compound; symmetry; theory; calculated bandgap [eV]
Ru2TiGe; Fm-3m; HSE06; 0.67